First-principles data

According to r2SCAN, a MoCoNi$_2$(100) slab [#139] (film 7.0 angstroms in thickness) has a mean distance to the closest neighbouring atom of 2.391 Å, an extent of the slab's atomic coordinates along the surface normal of 5.125 Å and a separation of the closest pair of atoms of 2.326 Å. At the SevenNet-0 (machine-learned potential) level, a neutral Sr vacancy (VSr) (site 1 of 2) in KSr$_2$InBr$_6$ [#146] (30-atom cell, chemical potentials of the pure elements) shows a defect formation enthalpy ΔH$_f$ of 4.7 eV. According to HSE06, Se substituting for S (site 1 of 3) in Rb2SiS3 [C2/m] (16.7% Se) has a calculated widest DOS gap near the Fermi level E$_F$ of 3.628 eV and a calculated energy gap between occupied and unoccupied states of 3.628 eV. According to PBEsol, an Ag$_2$GeSTe$_2$(010) slab [#36] (film 7.3 angstroms in thickness) has an electron affinity χ of 4.6 eV.